| formula | space group | case | method | remark | result |
|---|---|---|---|---|---|
| YbAl2Si2 | P-3m1 | - | HISS | - | mean density of states in a window of roughly ±0.4 eV centred on EF 0.108 states/eV per atom |
| Sc3Cu2Zn | P-3m1, no. 164 | neutral point defect V_Cu (site 3 of 3), 36-atom supercell, referenced to the pure elements | r2SCAN meta-GGA | - | defect formation enthalpy ΔHf 1.36 eV |
| tritin tetroxide | P2_1/c, no. 14 | 2D sheet, 1-layer-thick film | r²SCAN+rVV10 | - | E_vac − E_CBM 2.43 eV |
| Mg2Y3Ag | P4/mmm, no. 123 | (110)-oriented surface, 5.2 Å thick layer | BLYP | - | work function φ 2.52 eV |
| Ca2RuIrSn4 | Amm2, no. 38 | point defect Sr_Ca (next to 3 Ir and 10 Sn), 1 in every 8 substituted | r²SCAN+SOC | - | mean density of states in a window of roughly ±0.4 eV centred on EF 0.437 states/eV per atom |
| Hf4PdPtNi2Si4 | Pm | - | r2SCAN meta-GGA | - | directionally averaged hole effective mass (harmonic mean) 0.624 m0; polycrystalline shear modulus in the Voigt-Reuss-Hill approximation 79.75 GPa; E_VRH 205.8 GPa; mixing enthalpy with respect to R3m Hf2PtNiSi2 and R3m Hf2PdNiSi2 0.315 meV per atom; Hill-averaged Poisson ratio 0.291; longitudinal sound velocity vl (polycrystalline) 5.195 km/s |
| Y2FeC2 | C2/m, no. 12 | (001)-oriented surface, 11.3 Å thick layer | MACE-MPA-0 (machine-learned potential) | - | surface energy σ 1.76 J m-2 |
| ScZrSi | P4/nmm, no. 129 | - | vdW-DF3-opt2 | - | mean density of states in a window of roughly ±0.4 eV centred on EF 0.810 states/eV per atom |
| Sc3Se2 | Pnma | Zr substituting for Sc (site 2 of 3), 1 in 24 | HSE06 hybrid DFT | - | mean density of states in a window of roughly ±0.4 eV centred on EF 0.383 states/eV per atom |
| CdZn3S3Te | R3m | neutral Te-on-Zn antisite, 32-atom cell | HSE06 hybrid DFT | - | mean radial shift ⟨Δr⟩ of the defect's first neighbours (negative if inward) 0.263 Å; max. displacement of host atoms 0.390 Å |
| Ru6Cu2IrCo6 | Cm, no. 8 | - | HSE06 hybrid DFT | not the ground state | net spin moment 1.32 μB/atom |
| TiAl7 | C2/m, no. 12 | - | DFT (PBEsol) | - | lattice parameter along the a axis 4.986 Å; b lattice parameter 2.868 Å; lattice constant c 18.26 Å |
| Ti2TaB6 | P6/mmm | P substituting for B, 1 in 18 | r2SCAN meta-GGA | - | lattice parameter along the a axis 5.347 Å; lattice constant c 3.265 Å; mean distance between the dopant and its 3 nearest neighbours 1.908 Å; relative change in mean atomic volume 3.035 % |
| rock salt cadmium oxide | - | point defect Ta_Cd, 1 in every 16 substituted | DFT (PBEsol) | - | mean density of states in a window of roughly ±0.4 eV centred on EF 0.094 states/eV per atom |
| Sn3PtS7Se | Cm | In substituting for Sn (next to 6 S), 1 in 6 | DFT-LDA | doubtful | net magnetic moment of the simulation cell (spin only) 0.200 Bohr magnetons; maximum site-projected spin moment 0.045 Bohr magnetons |
| PdSn | P6_3/mmc, no. 194 | (10-10)-oriented surface, 7.1 Å thick layer | r2SCAN meta-GGA | - | work function φ 4.34 eV |
| Ca2Zn3Ge | Pmc2_1, no. 26 | (010)-oriented surface, 7.7 Å thick layer | HSE06 hybrid DFT | - | work function φ 2.69 eV |
| SrRuGe3 | P6_3/mmc, no. 194 | - | PBEsol+DMFT | - | largest paramagnetic-state d-shell local moment at long times 0.052 Bohr magnetons; max. d-shell μ_inst 1.418 Bohr magnetons; quasiparticle mass enhancement factor m*/mb 1.065 |
| Y3Cu7Zn2 | C2/m, no. 12 | point defect Zr_Y (16-fold site), 1 in every 9 substituted | r2SCAN meta-GGA | - | substitution energy 0.39 eV |
| zinc blende boron phosphide | - | (110)-oriented surface, 14.4 Å thick layer | HSE06 hybrid DFT | - | E_vac − E_CBM 4.86 eV |
| Ba3ScSn2O9 | P-3m1, no. 164 | point defect C_O (next to 2 Sn), 1 in every 18 substituted | DFT (PBEsol) | - | mean density of states in a window of roughly ±0.4 eV centred on EF 0.295 states/eV per atom |
| t-zirconia | - | point defect Lu_Zr, 1 in every 8 substituted | r2SCAN meta-GGA | - | lattice parameter along the a axis 3.633 Å; lattice constant c 5.194 Å; mean distance between the dopant and its 4 nearest neighbours 2.237 Å; relative change in mean atomic volume 1.048 % |
| Zr5TiC6 | C2/m, no. 12 | (100)-oriented surface, 13.8 Å thick layer | vdW-DF-C09 | - | work function φ 3.88 eV |
| CoNiCu2 | R3m, no. 160 | - | DFT (PBEsol) | - | lattice parameter along the a axis 2.477 Å; lattice constant c 24.48 Å; crystal density 9.372 g/cc; ⟨dNN⟩ 2.449 Å; shortest interatomic contact 2.420 Å |
| LaY2Ni9 | C2/m, no. 12 | point defect Pd_Ni (site 3 of 3), 1 in every 27 substituted | r2SCAN meta-GGA | - | lattice parameter along the a axis 8.706 Å; b lattice parameter 4.964 Å; lattice constant c 8.600 Å; mean distance between the dopant and its 7 nearest neighbours 2.584 Å; relative change in mean atomic volume 1.095 % |
| Ba3MnGe2O8 | P-3m1, no. 164 | neutral point defect V_Ba (23-fold site), 28-atom supercell, referenced to the pure elements | DFT (PBEsol) | doubtful: the cell's symmetry or starting geometry may have kept it from a lower structure | defect formation enthalpy ΔHf 5.96 eV |
| HfZrIr6 | P4/mmm | V substituting for Zr, 1 in 4 | OFR2 | - | mean density of states in a window of roughly ±0.4 eV centred on EF 0.704 states/eV per atom |
| CaY3Ag4 | P4/mmm, no. 123 | neutral point defect V_Ca, 32-atom supercell, referenced to the pure elements | HSE06 hybrid DFT | doubtful: it includes the strain energy of another functional's geometry | defect formation enthalpy ΔHf 2.08 eV |
| TiNbNi | Ima2, no. 46 | (010)-oriented surface, 9.1 Å thick layer | DFT (PBEsol) | - | work function φ 3.66 eV |
| Sc4InAlN6 | P3m1, no. 156 | point defect Hg_In, 1 in every 4 substituted | DFT (PBEsol) | doubtful | net magnetic moment of the simulation cell (spin only) 0.306 Bohr magnetons; maximum site-projected spin moment 0.034 Bohr magnetons |
| ordered TiAgCuAl0.75Ga0.25 | P-43m, no. 215 | - | PET-OMAD-S (machine-learned potential) | - | E_f -0.17 eV per atom |
| PtPd2Te3Se3 | R3 | sheet, 2 layers | r²SCAN+rVV10 | - | energy of cleavage 0.67 J m-2 |